{"formula": "a free-standing (001) film of 6 cation layers cut from tetragonal (P42/nmc) ZrO2", "case": "indexed on a 3.6 × 3.6 × 5.2 Å cell, with 1 × (O replaced by NH) on each face per 26 Å² cell", "xc": "LDA on r²SCAN+rVV10 geometries", "remark": "not checked against measurements", "specific surface energy (mean of both faces, relative to the crystal and free NH3 and H2O at 0 K) [J/m2]": 2.28, "energy with respect to the bulk monoclinic (P21/c) phase and isolated NH3 and H2O molecules at 0 K [meV per cation]": 667.4, "energy of the parent bulk crystal relative to the bulk monoclinic (P21/c) phase [meV per cation]": 54.7, "energy per O-to-NH exchange on the clean film by reaction with NH3 and loss of H2O (products minus reactants) [eV]": 0.992}
{"formula": "a free-standing (010) film of 5 cation layers cut from antipolar orthorhombic (Pbca) HfO2", "case": "indexed on a 10.0 × 5.2 × 5.0 Å cell, bare", "xc": "LDA on r²SCAN+rVV10 geometries", "remark": "not checked against measurements", "specific surface energy (mean of both faces) [J/m2]": 2.04, "total energy relative to the bulk m-phase (P21/c) [meV per cation]": 668.9, "energy of the parent bulk crystal relative to the bulk monoclinic (P21/c) phase [meV per cation]": 28.9, "magnitude of the vacuum-level step across the film [eV]": 0.00}
{"formula": "PtAl2(211) surface", "sg": "Fm-3m, No. 225", "xc": "rev-vdW-DF2", "remark": "not checked against measurements; the surface reconstructs far from this termination", "specific surface energy [J/m2]": 1.51}
{"formula": "slab model of the monoclinic Hf0.5Zr0.5O2 (-111) surface (P21/c, free-standing, 5 cation layers)", "case": "alternating Hf/Zr layers, 1 substitution(s) of 2 F for one O per 44 Å² cell on each side", "xc": "r²SCAN+rVV10", "remark": "not checked against measurements", "specific surface energy (mean of both faces, relative to the crystal and free HF and H2O at 0 K) [J/m2]": 0.49, "energy with respect to the bulk monoclinic (P21/c) phase and isolated HF and H2O molecules at 0 K [meV per cation]": 134.7, "energy of the exchange reaction between the bare film and HF, evolving H2O, per O replaced by 2 F (negative if exothermic) [eV]": -2.574, "magnitude of the vacuum-level step across the film [eV]": 0.08, "change in ionization potential relative to the bare film (from the bulk VBM, averaged over both surfaces) [eV]": 0.16}